r2SCAN+rVV10 gives the reaction O-H* + Ru(tmm)(CO)3 → O-Ru(CO)3(tmm·H)* (Ru(tmm)(CO)3 = tricarbonyl(trimethylenemethane)ruthenium) on dried amorphous SiO2 with 1.4 × 10¹⁴ free OH/cm² and strained, exposed surface Si (simulation cell cross-section 1.45 nm²) (remark: one patch of a glass that a learned potential made; the saddle covers only part of the step; the saddle may be that of another motion; the slab has a lower form) a H–C separation at the saddle point for the bond that forms of 1.91 Å, a Ru–O separation at the saddle point for the bond that forms of 2.76 Å, a dTS(O–H) of the bond cleaved in the reaction of 0.99 Å, a lower bound on the magnitude of the imaginary vibrational frequency at the transition state of 57 cm^-1 and a ZPE(TS) − ZPE(separated reactants) of -0.03 eV.